{"formula": "orthorhombic Ti2Pd2InSb", "sg": "Fdd2, no. 43", "case": "tin substituting for indium (Sn(In)), 1 out of 4", "xc": "optB88-vdW", "theoretical widest band gap in the vicinity of the Fermi level [eV]": 0.475, "theoretical highest occupied to lowest unoccupied eigenvalue gap [eV]": 0.000}
{"formula": "monoclinic BaInTaO5", "sg": "C2/c, no. 15", "case": "neutral indium antisite on the tantalum site (In(Ta)), 32-atom supercell", "xc": "DD-RSH-CAM", "remark": "doubtful", "theoretical widest band gap in the vicinity of the Fermi level [eV]": 3.813}
{"formula": "tetragonal iron(III) fluoride (FeF3)", "sg": "I4_1/amd, no. 141", "case": "manganese substituting for iron (Mn(Fe)), 1 out of 8", "xc": "DFT-LDA", "remark": "doubtful", "theoretical widest band gap in the vicinity of the Fermi level [eV]": 0.376}
{"formula": "orthorhombic cesium octahydrotriborate (CsB3H8)", "sg": "Cmcm, no. 63", "case": "neutral hydrogen vacancy defect (Vac(H)) (site 2 of 3), 72-atom supercell", "xc": "PBE0", "remark": "doubtful", "theoretical widest band gap in the vicinity of the Fermi level [eV]": 3.133}
{"formula": "triclinic Pb6STe5", "sg": "P-1, no. 2", "case": "gallium substituting for lead (Ga(Pb)) (next to 1 S and 5 Te), 1 out of 12", "xc": "HSE06 hybrid DFT", "theoretical widest band gap in the vicinity of the Fermi level [eV]": 0.362, "theoretical highest occupied to lowest unoccupied eigenvalue gap [eV]": 0.000}
{"formula": "wurtzite zinc sulphide", "sg": "P6_3mc, no. 186", "case": "ruthenium substituting for zinc (Ru(Zn)), 1 out of 18", "xc": "HSE06 hybrid DFT", "remark": "doubtful: a missing or small moment may come from starting with too little spin, or none", "theoretical widest band gap in the vicinity of the Fermi level [eV]": 1.355, "theoretical highest occupied to lowest unoccupied eigenvalue gap [eV]": 0.000, "net spin magnetic moment per cell [μB]": 2, "highest spin moment of any atom [μB]": 1.483, "measured": "undoped ZnS (2H, P63mc): band gap 3.91 eV (2 K, gap at Gamma)"}
{"formula": "triclinic Pb4SnZnTe6", "sg": "P1, no. 1", "case": "neutral lead vacancy defect (Vac(Pb)) (site 3 of 4), 36-atom supercell", "xc": "r2SCAN meta-GGA", "theoretical widest band gap in the vicinity of the Fermi level [eV]": 0.860, "theoretical highest occupied to lowest unoccupied eigenvalue gap [eV]": 0.000}
{"formula": "tetragonal Cu2CdO4", "sg": "I4_1/a, no. 88", "case": "selenium substituting for oxygen (Se(O)), 6.25% Se doping", "xc": "r2SCAN meta-GGA", "theoretical widest band gap in the vicinity of the Fermi level [eV]": 0.280, "theoretical highest occupied to lowest unoccupied eigenvalue gap [eV]": 0.280}
{"formula": "rhombohedral strontium uranate", "case": "sulfur substituting for oxygen (S(O)) (10-fold site), 3.57% S doping", "xc": "MS-PBEl", "theoretical widest band gap in the vicinity of the Fermi level [eV]": 1.813, "theoretical highest occupied to lowest unoccupied eigenvalue gap [eV]": 1.813}
{"formula": "SiO2", "sg": "P6322", "case": "Au substituting for Si, 1 in 12", "xc": "HSE06 hybrid DFT", "theoretical widest band gap in the vicinity of the Fermi level [eV]": 3.761, "theoretical highest occupied to lowest unoccupied eigenvalue gap [eV]": 1.863, "net spin magnetic moment per cell [μB]": 3, "highest spin moment of any atom [μB]": 1.035, "measured": "undoped SiO2 (quartz, P3121): band gap 9.0 eV (approximate)"}
{"formula": "S", "sg": "P3221", "case": "Cd substituting for S (site 1 of 2), 11.1% Cd", "xc": "HSE06+D3(BJ)", "theoretical widest band gap in the vicinity of the Fermi level [eV]": 1.850, "theoretical highest occupied to lowest unoccupied eigenvalue gap [eV]": 1.850, "measured": "undoped S (orthorhombic, Fddd): band gap 2.6 eV"}
{"formula": "triclinic KSO4", "sg": "P-1, no. 2", "xc": "DD-r2SCANH", "theoretical widest band gap in the vicinity of the Fermi level [eV]": 9.709, "theoretical highest occupied to lowest unoccupied eigenvalue gap [eV]": 9.709}